Computed values

amorphous HfO2 surface with an OH density of 6.7 nm⁻², bis(ethylcyclopentadienyl)ruthenium adsorbed on a full inhibitor layer of ethanol (bound by EtOH + OH* → C2H5O* + H2O; 5.9 per nm²), 1.19 nm² periodic slab, gas held at 10 Pa by transition-state theory on rev-vdW-DF2//r²SCAN+rVV10 (remark: not checked against measurements; one patch of a glass that a learned potential made; with estimated vibrations) → common logarithm of the fraction of sites occupied by the intact molecule at equilibrium at 250 °C, disregarding reactions -8.4
amorphous Si3N4 with surface densities of 4.3 NH2 and 4.3 NH per nm², reaction [C4H10O3Si]H* + Ru(EtCp)2 → [C4H10O3Si]Ru(EtCp)* + EtCpH (Ru(EtCp)2 = bis(ethylcyclopentadienyl)ruthenium) at a full inhibitor layer of butyltrihydroxysilane (bound by Si(nBu)(OH)3 + NH2* → SiC4H11O3* + NH3; 3.4 per nm²), 1.16 nm² of surface per supercell by ωB97M-V//r²SCAN+rVV10 (remark: not checked against measurements; its edge-sharing tetrahedra may be unusually reactive; one patch of a glass that a learned potential made; the slab has a lower form) → ETS relative to the separated reactants 2.31 eV, activation barrier relative to the adsorbed state 3.44 eV, reaction energy before product desorption, relative to the separated reactants 1.53 eV, reaction energy including product desorption, relative to the separated reactants 2.28 eV
one Cs atom on free-standing monolayer 1H-WSe2 with one W vacancy, at the transition state for passing through by r²SCAN+rVV10 → sheet distortion energy (E_dist) 2.52 eV
aqueous cleavage of the Si-N bond of Si(OSi(OH)3)(OH)2-NHSiH3 (a cluster model of nitride with silica on it) by water (helped by H3PO4), 3 added explicit waters, c(etchant) = 1 mol/L, along the associative path by LC-ωPBE-D3(BJ)/SMD//B3LYP-D4 (remark: this method missed its lab check; the change with temperature is unreliable; ωB97M-V's Si-N barriers are far below those from measured etch rates) → log10 of the reaction rate per bond in 1/s from the Eyring equation at 80 °C with 1 M etchant 4.9, log10 of the reaction rate per bond in 1/s from the Eyring equation at 160 °C with 1 M etchant 4.1
Si4O5N2/Si(001), Si atom (bonded to 4 O at 1.62 to 1.63 Å; 1.8 Å from the defect's centre; 4.2 Å into the amorphous Si4O5N2 from the interface) at an N vacancy (charge -1; 3.0 Å into the amorphous Si4O5N2 from the interface) in a stack by HSE06 ΔSCF (remark: atoms' shifts narrowly missed their lab check; one small model of the interface; atoms move off their sites; the frozen core made Si's shifts 12% too large in test molecules) → change in the same atom's Si 2p binding energy on introducing the defect -0.09 eV
B-doped wurtzite Al0.67Sc0.33N with B on 16.7% of cation sites, (0001) film, biaxial strain ε = +1%, one Al24Sc16B8N48 quasirandom cell, lowest-lying unconstrained +P to −P path found, 48 f.u. by HSE06 on r²SCAN+rVV10 geometries (remark: not checked against measurements) → ferroelectric switching barrier 78.1 meV per formula unit
bare cobalt(0001), MoF6 adsorbed, 0.84 nm² of surface per supercell by transition-state theory on rev-vdW-DF2//r²SCAN+rVV10 (remark: this method missed its lab check on desorption) → Arrhenius desorption activation energy of the intact molecule at 250 °C 1.13 eV, log10 k_des (k_des in s⁻¹) for desorption of the intact molecule at 150 °C 2.2, log10 k_des (k_des in s⁻¹) for desorption of the intact molecule at 250 °C 4.8, log10 k_des (k_des in s⁻¹) for desorption of the intact molecule at 350 °C 6.5, log10 k_des (k_des in s⁻¹) for desorption of the intact molecule at 450 °C 7.8
a 4-layer stack of H-MoTe2 in AbA BcB AbA BcB stacking, sites lettered from the bottom, anions in capitals, in an applied vertical field D/ε0, positive upward, atoms held fixed, steps are vacuum above minus below, without the applied field's own drop by DFT-LDA (remark: not checked against measurements) → electrostatic potential step Δφ at -2 V/nm -5139.5 mV, electrostatic potential step Δφ at -1 V/nm -2603.0 mV, electrostatic potential step Δφ at -0.4 V/nm -1083.7 mV, electrostatic potential step Δφ at 0 V/nm -70.3 mV, electrostatic potential step Δφ at 0.4 V/nm 943.1 mV, electrostatic potential step Δφ at 1 V/nm 2462.4 mV
zinc-blende GeSi, substitutional Mn impurity at the Si site (Mn_Si), ordered configuration, charge state 0, spin S = 3/2, n_def = 1 × 10²⁰ cm⁻³ by r²SCAN + T-matrix and Boltzmann transport (remark: this method missed its lab check; leaves out scattering by the defect's spin or reorientation; rough, as its electronic state depends on the k-points; the real, disordered material conducts heat much less well; sensitive to a small gap between the defect's levels) → average mass-only phonon-defect scattering rate at 0.5 THz 0.0013 ns⁻¹, average mass-only phonon-defect scattering rate at 1 THz 0.023 ns⁻¹, average mass-only phonon-defect scattering rate at 1.5 THz 0.14 ns⁻¹, average mass-only phonon-defect scattering rate at 2 THz 0.69 ns⁻¹, average mass-only phonon-defect scattering rate at 3 THz 8.2 ns⁻¹, average mass-only phonon-defect scattering rate at 4 THz 5.1 ns⁻¹
isolated B adatom on Mo(110) by transition-state theory on r²SCAN+rVV10 (remark: this method missed its lab check on barriers) → surface-diffusion hop rate per path, lowest-barrier direction, 25 °C 3.3e-05 s⁻¹, surface-diffusion hop rate per path, lowest-barrier direction, 100 °C 0.10 s⁻¹, surface-diffusion hop rate per path, lowest-barrier direction, 250 °C 980 s⁻¹, surface-diffusion hop rate per path, lowest-barrier direction, 400 °C 160000 s⁻¹
β-MoB2 in R-3m by rev-vdW-DF2 → maximum phonon frequency without LO-TO splitting 920 cm⁻¹, zero-point vibrational energy (ZPVE) 0.090 eV/atom, molar vibrational entropy at 298 K (per mole of formula units) 37.5 J/(mol K)
Si28B24N54C8H10 model of amorphous SiBCN with 8 at.% hydrogen, reaction Si-C + HF → Si-F + H-C of one molecule with one Si-C bond, single site chosen for a low-energy transition state: bond length 1.98 Å, Si under attack with 3 N and 1 C neighbors, departing C with 1 B and 3 Si neighbors and angles to the bond of 97°, 102° and 136° by PBE0-D3(BJ) on r²SCAN+rVV10 geometries (remark: the glass is a bond-switching model; this glass's gap and easiest reactions may be those of defects; the molecule splits at another bond first) → calculated Γ-point band gap of the product supercell 3.84 eV
the gas-phase protolysis MoO2Br2 + (CH3)2NNH2 → MoO2(CH3N(CH3)NH)Br + HBr by PBE0-D3(BJ)//ωB97X-D3(BJ) (remark: the same calculation in ωB97M-V missed its lab check on transition metals' reaction enthalpies) → reaction enthalpy ΔHr (298 K) 1.1 kJ/mol
zinc-blende carborundum, substitutional Ti impurity at the C site (Ti_C) by DD-RSH-CAM → nearest-neighbour Ti–C distance, charge state 0 2.26 Å, Δr(Ti) from the lattice site, q = 0 1.13 Å
amorphous InGaZnO4 with a low mass density of 4.75 g cm⁻³, O atom (bonded to 3 In; 3.72 Å from the defect) at interstitial H (charge -1; as a hydroxyl; nearest metals Ga at 2.4 Å, Zn at 2.5 Å, In at 2.5 Å, Zn at 3.0 Å and In at 3.0 Å) by LAK on r²SCAN geometries (remark: such values missed their lab check; a learned potential made the glass; it may ionize in a larger cell; metals trap two of the electrons, and in HSE06 such forms are almost never as stable as charge +1) → C_Q(¹⁷O) 4.04 MHz
nitrogen substituting for oxygen in amorphous indium gallium oxide with In:Ga = 1:1, O site with d(O–Ga) = 1.83 Å and d(O–In) = 2.11, 2.16 Å in the defect-free cell, εF at CBM, μ = ½E(N2) and ½E(O2) by DD-PBE0 (remark: a learned potential made the glass; not checked against measurements, and a related check on crystals missed; a single hole may be bound too weakly; one site in one model) → E^f (q = 0) 4.59 eV
[Ru(C2HO4)(H2O)5]²⁺ = [Ru(C2O4)(H2O)4]⁺ + H2O + H⁺ (aqueous), ligand, in any protonation state: oxalate by ωB97M-V/SMD//B3LYP-D4 with 12 explicit outer waters (remark: this method missed its lab check; the method's mean absolute error on like measurements is 1.6 log units; a structure keeps a stray imaginary mode) → acid dissociation exponent at 25 °C -2.3, ΔG°_rxn(25 °C) -13.2 kJ/mol
interstitial O in amorphous In-Ga-O with an In/Ga atomic ratio of 2/1, site with a peroxo group for q = 0, binding Ga (1.88 Å) and In (2.39 Å) through one O, Ga (1.90 Å) and In (2.23 Å) through the other by HSE (remark: a learned potential made the glass; not checked against measurements, and a related check on crystals missed; a single hole may be bound too weakly; one site in one model; a lower form of another sort isn't counted) → defect correlation energy U_eff -1.21 eV
gallium mononitride, substitutional Sc impurity at the Ga site (Sc_Ga), electrically neutral by GGA-PBEsol (remark: from a small supercell, whose images affect the defect strongly) → Sc–N interatomic distance (3 closest N neighbours) 2.04 Å, Sc–N stretching force constant for the 3 nearest N neighbors 10.2 eV/Å², separation between scandium and its 4th closest neighboring nitrogen atom 2.06 Å, spring constant along the line from scandium to the 4th closest nitrogen atom 9.0 eV/Å²
amorphous Al2O3 surface with an OH density of 7.2 nm⁻², reaction O-H* + GeCl4 → O-GeCl3* + HCl, 1.11 nm² of surface per supercell by rev-vdW-DF2//r²SCAN+rVV10 (remark: r2SCAN+rVV10 missed its lab check on barriers; one patch of a glass that a learned potential made; the slab has a lower form) → ETS relative to the separated reactants -0.52 eV
single interstitial Zn atom in a-CaMgSi2O6, charge state q = 0, lowest-energy site per supercell, averaged over supercells by r²SCAN (remark: not checked against measurements; a learned potential made the glass) → incorporation energy with respect to bulk Zn 1.88 eV, incorporation energy relative to an isolated Zn atom 0.40 eV
wurtzite AlN doped with Si (6.25% of cation sites), charge-compensated by cation vacancies (2.08% of cation sites), (0001) film, +2% biaxial strain, one Al44Si3N48 SQS by r²SCAN (remark: not checked against measurements) → cell parameter a 3.160 Å, c 4.915 Å
a Si dangling bond (backed by three Si) near the interface of Si2N2O on Si(001), 1.0 Å into the Si from interface 2 by TASK (remark: one site in one model; the same calculation in HSE06 failed its lab check) → ε(0/-1) − E_VBM, Si 0.80 eV
CH3/Ru(0001) by RPBE//rev-vdW-DF2 (remark: the same calculation in rev-vdW-DF2 missed its lab check on binding energies) → adsorption free energy in the harmonic approximation at 200 °C and 10 Pa -0.57 eV, adsorption free energy in the harmonic approximation at 300 °C and 10 Pa -0.32 eV, adsorption free energy in the harmonic approximation at 400 °C and 10 Pa -0.08 eV
the reactant complex of the gas-phase oxidative addition RhCp + HCl → RhHCpCl, triplet by ωB97M-V//ωB97X-D3(BJ) (remark: not checked against measurements) → enthalpy minus the summed enthalpies of the isolated reactants, all at 298 K -45.0 kJ/mol
gas-phase reaction Si(CH3)3(N(CH3)2) → Si(CH2)(CH3)(N(CH3)2) + CH4 by CCSD(T)//PBE0-D3(BJ) (remark: the same calculation in ωB97M-V missed its lab check on main-group barriers) → single-step activation enthalpy at 298 K 349.8 kJ/mol
clean TiN(100), reaction Mo(NtBu)2(NMe2)2 → Mo(NtBu)2(NMe2)* + NMe2* (Mo(NtBu)2(NMe2)2 = bis(tert-butylimido)bis(dimethylamido)molybdenum) at a full inhibitor layer of trimethoxy(propyl)silane (bound by Si(nPr)(OMe)3 → SiC5H13O2* + CH3O*; 1.7 per nm²), less one molecule per cell,, 1.78 nm² of surface per supercell by optB88-vdW//r²SCAN+rVV10 (remark: not checked against measurements) → reaction energy before product desorption, relative to the separated reactants -1.55 eV
polar dissociation of an isolated GeOBr molecule to GeO⁺ and Br⁻ by electron impact by r²SCAN-D4//ωB97X-D3(BJ) (remark: not checked against measurements) → thermodynamic threshold (T = 0 K) 8.78 eV
amorphous In-Zn-O with In:Zn = 1:3, O atom (bonded to 2 In and 2 Zn at 1.95 to 2.20 Å), sample 1, generated by quenching, no defect introduced by r²SCAN (remark: such values missed their lab check; a learned potential made the glass) → C_Q(¹⁷O) 2.86 MHz, EFG asymmetry parameter η 0.69
indium mononitride, substitutional P impurity at the In site (P_In), defects of charge +2 at 1 × 10²⁰ cm⁻³, no scattering by free electrons or holes by r²SCAN + T-matrix and Boltzmann transport (remark: this method missed its lab check on dopants that give free carriers; the defect's scattering is probably a little low) → mean phonon-defect scattering rate τ⁻¹ at a frequency of 0.5 THz 0.016 ns⁻¹, mean phonon-defect scattering rate τ⁻¹ at a frequency of 1 THz 0.27 ns⁻¹, mean phonon-defect scattering rate τ⁻¹ at a frequency of 1.5 THz 1.7 ns⁻¹, mean phonon-defect scattering rate τ⁻¹ at a frequency of 2 THz 7.4 ns⁻¹, mean phonon-defect scattering rate τ⁻¹ at a frequency of 3 THz 61 ns⁻¹, mean phonon-defect scattering rate τ⁻¹ at a frequency of 4 THz 86 ns⁻¹
hafnium zirconate in Pc, interstitial N atom (N_i), polar orthorhombic phase, Hf and Zr in alternate (001) planes, charge +2, spin 1/2, about C1 symmetry, nucleus: Hf with 7 O at 2.07 to 2.30 Å, 3.09 Å from the atom with the most spin by DD-PBE0 on HSE06 geometries (remark: the isotropic part lacks core polarization) → ¹⁷⁷Hf isotropic hyperfine parameter a_iso 24.6 MHz, b(¹⁷⁷Hf) in A∥ = a + 2b 3.32 MHz
reaction 7/2 RhSi(s) + [RhCl(PF3)2]2(g) → 7/3 Rh2P(s) + 5/6 RhP2(s) + 2 SiClF3(g) + 3/2 SiF4(g) by rev-vdW-DF2 (remark: this method missed its lab check, putting depositions too far uphill) → electronic energy change of the reaction, ΔE -10.60 eV, ΔG_rxn (200 °C, each gas at 1 bar) -12.37 eV, ΔG_rxn (300 °C, each gas at 1 bar) -12.70 eV, ΔG_rxn (400 °C, each gas at 1 bar) -13.02 eV